First-principles data

Task: estimate the LAK result for a Bi dopant on a Zn site (Bi_Zn) in tetragonal LaOPZn (space group P4/nmm) (-2.4% biaxial strain in the (001) plane (indexed on the ordered cell), 1 in 8) (remark: doubtful: it includes the strain energy of another functional's geometry).
Answer: substitution energy 5.17 eV

Q: What does PBEsol give for monoclinic Al3InP2Sb2(010) (space group Cm) (8.4 Å thick film)?
A: The electron affinity is 3.99 eV.